First-principles data

compound & space group & case & functional & computed band gap [eV] \\
\hline
Cd$_2$MgS$_2$Se & Imm2 & - & HISS & 2.82 \\
CdBeSe$_2$ & Pna2$_1$ & (100) slab, 16.8 Å film & SCAN & 2.35 \\
RbSrCl3 & P4/mbm & - & DFT (r2SCAN) & 5.62 \\
NiSiSe & Pca2$_1$ & (010) slab, 11.4 Å film & DFT (LDA) & 0.21 \\
Ni$_3$Pt$_2$Co & Cm & (010) slab, 5.3 Å film & hybrid DFT (HSE06) & 0.00 \\
Mg2ZnO3 & - & (001) film, about 13 Å thick ({100} on the underlying cubic axes), with Cu for the outermost Zn & DFT (PBEsol) & 0.00 \\
SnAl$_2$IBr$_5$ & P1 & - & PBEsol+D3(BJ) & 2.25 \\
Fe$_2$CeP$_2$ & I4/mmm & (100) slab, 5.7 Å film & hybrid DFT (HSE06) & 0.00 \\